Calculated properties

Sn$_{2}$Ge$_{2}$SeTe$_{3}$ (Cm, no. 8), -1.6% uniaxial deformation along [001] by PBE → a 7.756 Å, unit cell dimension b 4.335 Å, lattice parameter c 14.28 Å, mass density 5.963 g/cm^3, avg. NN distance r$_{NN}$ 2.845 Å, shortest Te–neighbor distance in the first coordination shell 2.873 Å